DFT results

A sheet of In2GaTeSe2 in Cm (1 layer) was studied in DFT (LDA) (remark: doubtful: it includes the strain energy of another functional's geometry), where its formation energy per atom equals -0.39 eV per atom. Within DFT (r2SCAN), orthorhombic Sc2MnRh3 intermetallic in Cmmm is found to have a formation energy per atom of -0.91 eV per atom. Sc4RhNi2 in R-3m was studied in vdW-DF-cx (remark: doubtful: it includes the strain energy of another functional's geometry), where its formation energy per atom equals -0.55 eV per atom. Within DFT-PBEsol, Hg3Zn2Te5 in I-4m2 is found to have a formation energy per atom of -0.24 eV per atom. Within r2SCAN+SOC, tetragonal Mg3Ag4Al intermetallic in I4/mmm (remark: doubtful: it includes the strain energy of another functional's geometry) is found to have a formation energy per atom of -0.19 eV per atom. Within DFT (LDA), Cu4Zn3Al2 in P-3m1 (remark: doubtful: it includes the strain energy of another functional's geometry) is found to have a formation energy per atom of -0.14 eV per atom. YSnSbO6 in P-31m was studied in SevenNet-0 (machine-learned potential), where its formation energy per atom equals -2.14 eV per atom. monoclinic ordered Cs2SnBr0.5Cl1.5I2 in C2/m was studied in DFT-PBEsol, where its formation energy per atom equals -1.47 eV per atom. Within DFT (LDA), cubic PdCu2Al intermetallic in F-43m (remark: doubtful: it includes the strain energy of another functional's geometry) is found to have a formation energy per atom of -0.39 eV per atom. Within TM, monoclinic calcium aluminum bismuth oxide Ca2AlBiO6 in P21/c (remark: doubtful: it includes the strain energy of another functional's geometry) is found to have a formation energy per atom of -2.42 eV per atom. Zr3TiTa2Ge4 in Amm2 was studied in optB88-vdW, where its formation energy per atom equals -0.58 eV per atom. orthorhombic HgCd2S2Se in Cmc21 was studied in DFT (LDA) (remark: doubtful: it includes the strain energy of another functional's geometry), where its formation energy per atom equals -0.49 eV per atom. tetragonal yttrium scandium tin oxide Y2Sc4Sn3O2 in I4/mmm was studied in r2SCAN+D3(BJ), where its formation energy per atom equals -1.77 eV per atom. MgGa2SiN4 in I-42m was studied in PBEsol+D3(BJ) (remark: doubtful: it includes the strain energy of another functional's geometry), where its formation energy per atom equals -1.15 eV per atom. rhombohedral MnPt2Al4 intermetallic in R-3m was studied in DFT (r2SCAN) (remark: doubtful), where its formation energy per atom equals -0.90 eV per atom. Within PBEsol+D3, tetragonal ordered CaSe0.8Te0.2 in I4/m (remark: doubtful: it includes the strain energy of another functional's geometry) is found to have a formation energy per atom of -2.07 eV per atom. Within r2SCAN+rVV10, orthorhombic Ga5SbAs2Se3 in Pmm2 (remark: doubtful: it includes the strain energy of another functional's geometry) is found to have a formation energy per atom of -0.48 eV per atom. Within BEEF-vdW, tetragonal CrMn2Al intermetallic in P4/mmm (remark: doubtful: it includes the strain energy of another functional's geometry) is found to have a formation energy per atom of -0.03 eV per atom. Within DFT (r2SCAN), orthorhombic K2SiF2Br2Cl2 in Fmmm is found to have a formation energy per atom of -2.18 eV per atom. Within DFT-PBEsol, rhombohedral Sr2Ca2Pt2Pd intermetallic in R3m is found to have a formation energy per atom of -0.65 eV per atom. Within r2SCAN+rVV10, orthorhombic nickel vanadium oxide NiV2O6 in Amm2 is found to have a formation energy per atom of -2.14 eV per atom. Ti6TaCo5 in Immm was studied in DFT (r2SCAN) (remark: doubtful), where its formation energy per atom equals -0.28 eV per atom. orthorhombic ordered YZn4In0.5Ga0.5 in Immm was studied in DFT (r2SCAN), where its formation energy per atom equals -0.32 eV per atom. tetragonal Sr2Au4ZnAl3 intermetallic in P-4m2 was studied in PET-OMat-S (machine-learned potential), where its formation energy per atom equals -0.62 eV per atom.